a-SiO2 surface with an areal OH density of 4.1 × 10¹⁴ cm⁻², reaction O-H* + SiMe(OMe)3 → O-SiMe(OMe)2* + MeOH (first ligand exchange), 1.45 nm² supercell; r2SCAN+rVV10 (remark: not checked against measurements; one patch of a glass that a learned potential made); adsorption energy E_ads of the reactant (negative = exothermic): -1.26 eV; ΔE from infinitely separated reactants to infinitely separated products: -0.82 eV; energy of reaction ΔE_r at the most favourable site studied (reactants and products both separated): -0.90 eV; reaction energy from isolated reactants to adsorbed products (before desorption): -1.20 eV; E_des of the gas-phase product: 0.38 eV
Si(111), with one H on each top Si atom, etch step (*Si)GeHF2 + HF(g) → *SiH + GeHF3(g) (HF breaking the last Ge-Si back bond), 1.15 nm² cell; HSE06-D3(BJ)//r2SCAN+rVV10 (remark: not checked against measurements); adsorption energy E_ads before reaction (negative = exothermic): -0.33 eV; relative energy of the separated products (separated reactants = 0): 0.12 eV; reaction energy from separated reactants to adsorbed products: -0.08 eV; desorption energy E_des of the volatile product: 0.20 eV